Calculated properties

According to HSE06 hybrid DFT, K2SO4 (I4/mmm) has an energy of formation of -0.9 eV/atom. In the lab, K2SO4 (Pnma) shows a formation enthalpy of -1434 kJ/mol (298 K). According to DFT-LDA, ZrTiSnTe₆ (#156) has an energy of formation of -0.6 eV/atom.